Computed values

r²SCAN+rVV10 predicts that an orthorhombic (Pca2_1) Hf0.5Zr0.5O2(001) ferroelectric capacitor with O-terminated RuO2(100) electrodes at zero bias (8 cation planes thick, ordered alloy, rutile RuO2 strained to fit the film, abrupt single-domain model, polarization counted from cubic fluorite, with 1/2 O added for each outermost cation at its top interface, polarized toward the top interface, at the interface that the polarization points away from) (remark: not checked against measurements) has an areal density of Hf(film)–Ru(electrode) contacts of 6.3 per nm², a shortest Hf(film)–Ru(electrode) distance of 3.09 Å and an average Hf(film)–Ru(electrode) contact distance of 3.25 Å.

r²SCAN+rVV10 predicts that a ferroelectric o-phase (Pca21) Hf0.5Zr0.5O2 (111) layer between two grounded Ru (0001) contacts (6 cation planes thick, ordered alloy, hcp Ru strained to fit the film, abrupt single-domain model, polarization counted from cubic fluorite, with Zn in place of all the outermost cations and 1 O removed for each outermost cation at its top interface, polarized away from the top interface, at the interface that the polarization points toward) (remark: not checked against measurements) has an areal density of Hf(film)–Ru(electrode) contacts of 13.3 per nm², a shortest Hf(film)–Ru(electrode) distance of 3.01 Å and an average Hf(film)–Ru(electrode) contact distance of 3.33 Å.